Calculated properties

tantalum carbosulfide, substitutional Nb on the Ta site in a sheet, 1 in 14
functional: r2SCAN+D3(BJ)-ATM
vacuum work function: 5.51 eV

(110)-oriented ZrTi₂C₃ surface (I4/mmm), 6.7 Å film
functional: HISS
vacuum work function: 4.06 eV

(101̄0)-oriented Sr₂Mg₆Zn₃ surface (P6̄2m), 7.4 Å film
functional: GGA-PBEsol
vacuum work function: 3.38 eV

(110)-oriented MgRhCoSi surface (F4̄3m), 6.2 Å film
functional: LDA
vacuum work function: 4.49 eV

(001)-oriented ZrNiGe surface (Pnma), 10.9 Å film
functional: HISS
vacuum work function: 3.37 eV

(001)-oriented CoSn₄ surface (I4₁/acd), 5.8 Å film
functional: r2SCAN+rVV10
vacuum work function: 4.22 eV

(0001)-oriented D019 MoCo₃ surface, 6.0 Å film
functional: GGA-PBEsol
vacuum work function: 5.10 eV

Sc3NiCu2 (Cmmm), (010) surface, 6.7 Å film
functional: r2SCAN+rVV10
vacuum work function: 3.59 eV